| Compound | Space group | Functional | Remark | Maximum zone-center phonon frequency (no LO-TO splitting) [cm⁻¹] |
|---|---|---|---|---|
| Li2GeMoN4 | I-4 | r2SCAN | without LO-TO splitting | 927 |